| crystal | space group | system | method | result | experiment |
|---|---|---|---|---|---|
| Ca2Pb | Pnma, #62 | - | r2SCAN | density 4.88 g/cm³; energy above competing phases -88 meV/atom; cohesive energy 3.05 eV/atom | - |
| Zr3Ni4Si4 | Immm | - | r2SCAN | density 6.62 g/cm³; energy above competing phases -19 meV/atom; cohesive energy 5.84 eV/atom; states at Fermi level 0.19 per eV per atom | - |
| TaMn2Pt9 | P4/mmm, #123 | - | r2SCAN | magnetic moment 0.82 μB/atom | - |
| beta-FeB | Pnma | - | r2SCAN | density 6.81 g/cm³; energy above competing phases 20 meV/atom; states at Fermi level 0.42 per eV per atom | density 6.73 g/cm³ (orthorhombic) |
| Th5Si6 | Cmmm, #65 | - | PBEsol | volume 22.6 Å³/atom | - |
| Na4Ba3P4 | Immm, #71 | - | HSE06 | theoretical band gap 0.91 eV | - |
| BaMg2Al2N4 | Cm, #8 | - | r2SCAN | shear modulus 94 GPa; Young's modulus 230 GPa | - |
| ZrWTc2 | Fm-3m, #225 | - | r2SCAN | magnetic moment 0.00 μB/atom | - |
| MnOs | Pmma, #51 | - | r2SCAN | largest atomic moment 3.22 μB; magnetisation 0.00 T; size of the spin polarisation at Fermi level 0.00 %; lead of parallel spins over the best other order -15 meV per magnetic atom | - |
| AgP2 | P21/c, #14 | - | r2SCAN | density 4.96 g/cm³; energy above competing phases 0 meV/atom; cohesive energy 3.26 eV/atom | density 5.01 g/cm³ |
| MoCrAl2B2 | Amm2, #38 | - | PBEsol | magnetic moment 0.00 μB/atom | - |
| Sc3Fe8Al | R3m | - | r2SCAN | theoretical band gap 0.00 eV | - |
| Ti3Mo3B4 | Amm2 | - | the RPA on formation and cohesion (on r²SCAN's orbitals) | cohesive energy by the RPA 6.18 eV per atom | - |
| Ba3Sn2 | P43212, #96 | (103) slab | r2SCAN | surface energy 0.53 J/m2 | - |
| D019 Ti3In | P63/mmc | - | the RPA on formation and cohesion (on r²SCAN's orbitals) | cohesive energy by the RPA 4.24 eV per atom | - |
| Co2MnSn | F-43m, #216 | double counting: fixed, bands: pbesol, kelvin: 600 | PBEsol+DMFT at 600 K with a fixed double counting | magnetic ions' share of the states at the poorer edge of the gap by DMFT, taken as 0 if there is no gap or a wide band sets it 0.00 %; mean lasting moment of the Mn atoms by DMFT 3.19 μB | - |
| YCr(BO3)2 | R-3, #148 | - | r2SCAN | formation energy -2.94 eV/atom | - |
| W2FeB2 | P4/mbm, #127 | - | r2SCAN | volume 10.5 Å³/atom | - |
| Sc2Tc3Fe | P63/mmc, #194 | - | r2SCAN | largest atomic moment 2.69 μB; magnetisation 0.00 T; size of the spin polarisation at Fermi level 0.00 %; lead of parallel spins over the best other order -19 meV per magnetic atom | - |
| Ba4Fe4O11 | P1, #1 | - | r²SCAN+U | bulk modulus 106 GPa | - |
| Sr2Ga2O5 | Ima2, #46 | - | r2SCAN | formation energy -2.57 eV/atom | - |
| NaSrPS4 | P21/m, #11 | (001) slab | r²SCAN+rVV10 | surface energy 0.26 J/m2 | - |
| chalcopyrite BeSnAs2 | - | - | AFQMC on cohesion (against r²SCAN+rVV10) | correction by AFQMC to the cohesive energy -0.14 eV per atom | - |
| NaMgH3 | Pnma | - | HSE06 | theoretical band gap 4.53 eV | - |